Simulation summary

- Ba3Nb0.5As1.5O8 (R-3m), random alloy: HSE06 calculated energy gap including spin-orbit interaction 6.30 eV, calculated direct band gap 6.51 eV, calculated band-gap bowing -0.27 eV
- SnTe0.25S0.75 (No. 62), substitutionally disordered alloy: HSE06 calculated energy gap including spin-orbit interaction 1.17 eV, calculated direct band gap 1.40 eV
- Sn0.879Si0.121Se2 (P-3m1), random alloy: HSE06 calculated energy gap including spin-orbit interaction 1.13 eV, calculated minimum direct band gap over the sampled k-points 2.07 eV, calculated band-gap bowing 0.69 eV, SOC-corrected bandgap bowing parameter 0.49 eV
- Cu2ZnSi0.25Ge0.75S4 (No. 31), substitutionally disordered alloy: HSE06 calculated energy gap including spin-orbit interaction 1.93 eV, calculated band-gap bowing 0.38 eV